Computed values

r2SCAN+rVV10 predicts that C<sub>11</sub>H<sub>11</sub>NO<sub>3</sub>S<sub>2</sub> (P-1) has a hole effective mass at 26° from the normal to the bc plane of 12 m_e and an effective mass of holes at an angle of 15° to [111] of 31 m_e.